Calculated properties

According to r²SCAN+D3(BJ), Al2TeSeS3 [Cm] has an average distance d_avg from Te to the 3 nearest atoms of 2.638 Å and an average distance d_avg from Se to the 3 nearest atoms of 2.517 Å.
At the GGA-PBEsol level, a neutral native fluorine interstitial in rubidium sodium platinum fluoride (RbNaPtF6) [No. 149] (cell size N_atoms = 27) shows a calculated largest spacing between adjacent energy levels near the Fermi level of 2.749 eV and a calculated HOMO-LUMO gap of 0.000 eV.
According to HSE, the (11-20) surface of TaNbC2 [R3m] (4.6 Å film) has a calculated band-gap energy of 0.00 eV.
At the GGA-PBEsol level, the (10-10) surface plane of scandium indium nitride (Sc2InN) [No. 194] (film 5.6 angstroms in thickness) shows a work function φ of 3.82 eV.
According to r²SCAN, a (0001) film of Zr2CuZn6 (about 11 Å thick (on the ordered crystal's own axes)) has a work function φ of 4.53 eV.
At the GGA-PBEsol level, Al2Ag3LiSr2Se8 [No. 3] shows a crystallographic density Dx of 5.209 g/cm3, a nearest-neighbor distance averaged over all atoms of 2.540 Å, an a-axis lattice constant of 6.990 Å, a unit-cell parameter b of 7.759 Å, a cell parameter along the c axis of 7.003 Å and a β (conventional cell) of 90.11 deg.
According to GGA-PBEsol, a neutral Se vacancy (next to 2 Bi and 1 In) in Bi2InSe4Cl [C2/m] (24-atom cell) has an average outward relaxation of the first-neighbor shell around the defect of -0.119 Å and a greatest distance moved by any host atom of 0.370 Å.
According to r²SCAN+D4, intermetallic Ca3Zn4 [No. 71] has an electronic DOS in a window of about ±0.4 eV centered on the Fermi energy of 0.644 states/eV per atom.
According to BEEF-vdW, neutral phosphorus on the aluminum site in AlIn3N2P2 [No. 25] (pure-element reservoirs, 32-atom supercell) (remark: doubtful: it includes the strain energy of another functional's geometry) has a ΔEf of 1.62 eV.
According to rigid-ion Morse (force field), Zn12SiGe5O24 [No. 1] (remark: doubtful: the cell isn't fully relaxed) has a G_VRH of 33.09 GPa, an E_VRH of 91.35 GPa, a highest Γ-point phonon frequency of the simulation cell of 890.2 1/cm, an alloy formation enthalpy from the R-3 parent compounds Zn2SiO4 and Zn2GeO4 of 1.639 meV atom⁻¹, a Poisson's ratio (Hill) of 0.380 and a longitudinal wave velocity of the polycrystalline aggregate of 6.029 km s⁻¹.
According to HSEsol, the (110) surface plane of intermetallic MgSc2Fe [No. 123] (film 4.4 angstroms in thickness) has a magnetic moment of 0.31 μB per atom.
At the r²SCAN level, silver aluminum indium selenide (Ag4AlIn3Se8) [No. 5] shows a formation energy per atom of -0.58 eV atom⁻¹.
According to r²SCAN-L, intermetallic Ti3Sn [No. 139] (remark: doubtful: it includes the strain energy of another functional's geometry) has a formation energy per atom of -0.27 eV atom⁻¹.
At the r²SCAN+D3(BJ) level, the (001) surface of LiScSi2O6 [C2/c] (10.1 Å film) shows a surface energy per unit area of 1.62 J/m^2.
At the HSE12s level, intermetallic FePd7 [No. 225] shows an electronic DOS in a window of about ±0.4 eV centered on the Fermi energy of 0.464 states/eV per atom, a spin polarisation of the electronic states near the Fermi level of -61.58 % and a maximum local spin moment of 4.026 μ_B.
According to vdW-DF3-opt2, the (110) surface of Ti3Ru2Cu [P4/mmm] (8.6 Å film) has a work function φ of 4.62 eV.